Computed values

CaPt3P (space group P4mm) / DFT-r2SCAN / D(EF) with spin-orbit interaction: 0.50 per eV per atom / spin-orbit-corrected cohesive energy E_coh: 5.11 eV atom⁻¹
hexagonal Co3Ta4 (space group P6/mmm, no. 191) / DFT-r2SCAN / D(EF) with spin-orbit interaction: 0.98 per eV per atom / spin-orbit-corrected cohesive energy E_coh: 6.38 eV atom⁻¹
cubic SnPdNiMg (space group F-43m, no. 216) / DFT-r2SCAN / D(EF) with spin-orbit interaction: 0.42 per eV per atom
AgIn3Sn2Se8 (space group R3m) / r2SCAN+rVV10 / D(EF) with spin-orbit interaction: 0.18 per eV per atom
La3AgAl3Sn2 (space group P-62m) / DFT-r2SCAN / D(EF) with spin-orbit interaction: 0.44 per eV per atom
orthorhombic Ga2Pt3Rh (space group Pmc21, no. 26) / DFT-r2SCAN / D(EF) with spin-orbit interaction: 0.43 per eV per atom
tetragonal NpBiTe (space group P4/nmm, no. 129) / r2SCAN+rVV10 / D(EF) with spin-orbit interaction: 0.019 per eV per atom
trigonal AgCu2SrSb2 (space group P-3m1, no. 164) / DFT-r2SCAN / D(EF) with spin-orbit interaction: 0.47 per eV per atom
orthorhombic Al6Au2Pt (space group Immm, no. 71) / DFT-r2SCAN / D(EF) with spin-orbit interaction: 0.33 per eV per atom
orthorhombic Au2Ba5Ge2 (space group Cmce, no. 64) / DFT-r2SCAN / D(EF) with spin-orbit interaction: 0.76 per eV per atom
tetragonal Zn4HfSc3 (space group P4/mmm, no. 123) / DFT-r2SCAN / D(EF) with spin-orbit interaction: 0.79 per eV per atom / spin-orbit-corrected cohesive energy E_coh: 3.35 eV atom⁻¹
orthorhombic SnAl3Y2 (space group Pmm2, no. 25) / DFT-r2SCAN / D(EF) with spin-orbit interaction: 0.39 per eV per atom
hexagonal IrTc (space group P-6m2, no. 187) / DFT-r2SCAN / D(EF) with spin-orbit interaction: 0.71 per eV per atom
Pt3Au5 (space group Cmmm) / DFT-r2SCAN / D(EF) with spin-orbit interaction: 0.51 per eV per atom
monoclinic TaS2 (space group C2/m, no. 12) / r2SCAN+rVV10 / D(EF) with spin-orbit interaction: 0.39 per eV per atom / spin-orbit-corrected cohesive energy E_coh: 5.85 eV atom⁻¹ [observed: TaS2 (phase not stated): cohesive energy = 5.87 eV per atom]
orthorhombic Ag4Te2SeS5 (space group Amm2, no. 38) / r2SCAN+rVV10 / D(EF) with spin-orbit interaction: 0.23 per eV per atom
LaPt3In2 (space group Pnma) / DFT-r2SCAN / D(EF) with spin-orbit interaction: 0.34 per eV per atom
tetragonal Pt4Ni3V (space group I4/mmm, no. 139) / DFT-r2SCAN / D(EF) with spin-orbit interaction: 1.19 per eV per atom / spin-orbit-corrected cohesive energy E_coh: 5.16 eV atom⁻¹
CuIr2O6 (space group P321) / DFT-r2SCAN / D(EF) with spin-orbit interaction: 0.64 per eV per atom / spin-orbit-corrected cohesive energy E_coh: 4.54 eV atom⁻¹
TiFePt2 (space group I4/mmm) / DFT-r2SCAN / D(EF) with spin-orbit interaction: 0.51 per eV per atom / spin-orbit-corrected cohesive energy E_coh: 5.65 eV atom⁻¹
orthorhombic SnIn5Ca6 (space group Cmmm, no. 65) / DFT-r2SCAN / D(EF) with spin-orbit interaction: 0.44 per eV per atom
Ca8Ag2Au (space group C2/m) / DFT-r2SCAN / D(EF) with spin-orbit interaction: 0.71 per eV per atom
orthorhombic Pt2Mg8Ge (space group Immm, no. 71) / DFT-r2SCAN / D(EF) with spin-orbit interaction: 0.36 per eV per atom
V2Ru3Ir (space group P2/m) / DFT-r2SCAN / D(EF) with spin-orbit interaction: 0.77 per eV per atom / spin-orbit-corrected cohesive energy E_coh: 5.92 eV atom⁻¹